Calculations on F on O's site next to La on Zr's site in monoclinic ZrO2 (P21/c) (charge +1, spin 1/2, on the O site with 3 Zr at a mean 2.09 Å, about C1 symmetry) with PBEsol on HSE06 geometries (remark: a lower, rearranged state exists) yield a total net spin on fluorine atoms of 0.00 electrons, a total net spin on lanthanum atoms of 0.03 electrons, a total net spin on oxygen atoms of 0.99 electrons and a total net spin on zirconium atoms of -0.02 electrons.
With r2SCAN on HSE06 geometries, we obtain for Nb on Hf's site next to interstitial F in monoclinic HfO2 (P21/c) (charge -1, spin 1/2, about C1 symmetry) a total net spin on fluorine atoms of 0.01 electrons, a total net spin on hafnium atoms of 0.03 electrons, a total net spin on niobium atoms of 0.78 electrons and a total net spin on oxygen atoms of 0.17 electrons.
With PBEsol on HSE06 geometries, we obtain for F on N's site next to Fe on Ga's site in wurtzite GaN (P63mc) (charge +1, spin 2, about Cs symmetry) a total net spin on fluorine atoms of 0.00 electrons, a total net spin on iron atoms of 3.46 electrons, a total net spin on gallium atoms of 0.08 electrons and a total net spin on nitrogen atoms of 0.47 electrons.